Computed values

1. In-Ga-Zn oxide (amorphous, 2:1:2 metal atomic ratio), Ga atom (bonded to 5 O; 3.64 Å from the defect) at interstitial H (charge -1; as H on metal; nearest metals Zn at 1.6 Å, In at 1.9 Å, Ga at 3.4 Å, Zn at 3.5 Å and Zn at 3.5 Å): HSE06 on r2SCAN geometries (remark: such values missed their lab check; a learned potential made the glass; usually not the lowest form at this charge) ⁷¹Ga NMR quadrupolar coupling parameter C_Q -24.4 MHz
2. amorphous InGaO_x (In/Ga = 1/5), Ga atom (bonded to 5 O; 2.35 Å from the defect) at interstitial H (charge -1; as H on metal; nearest metals Ga at 1.6 Å, Ga at 2.3 Å, Ga at 2.4 Å, Ga at 2.8 Å and Ga at 3.0 Å): HSE06 on r2SCAN geometries (remark: such values missed their lab check; a learned potential made the glass; usually not the lowest form at this charge) ⁷¹Ga NMR quadrupolar coupling parameter C_Q 15.8 MHz
3. underdense amorphous InGaZnO4 of density 5.53 g/cm³, Ga atom (bonded to 5 O; 2.42 Å from the defect) at two interstitial H from a split H2 (charge 0; as one H on metal and a hydroxyl; the metals nearest to either H are Zn at 1.6 Å, Ga at 2.4 Å, Zn at 2.5 Å, Ga at 2.6 Å and Zn at 2.7 Å): LAK on r2SCAN geometries (remark: such values missed their lab check; a learned potential made the glass) ⁷¹Ga NMR quadrupolar coupling parameter C_Q 19.0 MHz
4. amorphous InGaO_x (In/Ga = 2/1), Ga atom (bonded to 5 O; 3.69 Å from the defect) at an O vacancy (charge +2; the missing O was bonded to 2 In and 1 Ga; nearest metals Ga at 2.0 Å, In at 2.3 Å, In at 2.6 Å, Ga at 2.9 Å and Ga at 3.7 Å): HSE06 on r2SCAN geometries (remark: such values missed their lab check; a learned potential made the glass) ⁷¹Ga NMR quadrupolar coupling parameter C_Q -8.3 MHz
5. amorphous InGaO_x (In/Ga = 1/2), Ga atom (bonded to 4 O; to 5 O without the defect; 2.37 Å from the defect) at an O vacancy holding two H (charge 0; as two H on metals; the missing O was bonded to 3 Ga; nearest metals Ga at 1.9 Å, Ga at 2.3 Å, Ga at 2.4 Å, Ga at 2.9 Å and Ga at 3.0 Å): HSE06 on r2SCAN geometries (remark: such values missed their lab check; a learned potential made the glass) ⁷¹Ga NMR quadrupolar coupling parameter C_Q 30.8 MHz
6. In-Ga-Zn oxide (amorphous, 1:4:1 metal atomic ratio), Ga atom (bonded to 4 O; 3.12 Å from the defect) at an O vacancy (charge +2; the missing O was bonded to 1 In and 3 Ga; nearest metals Ga at 2.1 Å, Ga at 2.2 Å, Ga at 2.3 Å, In at 2.5 Å and Ga at 3.1 Å): LAK on r2SCAN geometries (remark: such values missed their lab check; a learned potential made the glass; includes a lasting rearrangement of the glass) ⁷¹Ga NMR quadrupolar coupling parameter C_Q 5.5 MHz
7. In-Ga-Zn oxide (amorphous, 3:1:2 metal atomic ratio), Ga atom (bonded to 4 O; 3.94 Å from the defect) at interstitial H (charge -1; as a hydroxyl; nearest metals Ga at 2.4 Å, Ga at 2.5 Å, In at 2.6 Å, In at 2.7 Å and Zn at 3.2 Å): LAK on r2SCAN geometries (remark: such values missed their lab check; a learned potential made the glass; it may ionize in a larger cell; metals trap two of the electrons, and in HSE06 such forms are almost never as stable as charge +1) ⁷¹Ga NMR quadrupolar coupling parameter C_Q -15.8 MHz
8. amorphous In-Ga-Zn oxide (In:Ga:Zn = 1:3:2), Ga atom (bonded to 4 O; 3.57 Å from the defect) at an O vacancy (charge 0; the missing O was bonded to 1 Ga and 3 Zn; nearest metals Zn at 1.2 Å, Ga at 1.4 Å, Zn at 3.0 Å, Zn at 3.2 Å and Ga at 3.2 Å): HSE06 on r2SCAN geometries (remark: such values missed their lab check; a learned potential made the glass; includes a lasting rearrangement of the glass) ⁷¹Ga NMR quadrupolar coupling parameter C_Q 24.1 MHz